Simulation summary

We ran DD-r2SCANH on Na2MnTeO6 (space group R3) and found that its calculated width of the largest electronic gap close to EF is 4.883 eV, its calculated energy separation between the highest filled and lowest empty states is 4.883 eV and its highest spin magnetic moment among all atomic sites is 2.816 Bohr magnetons.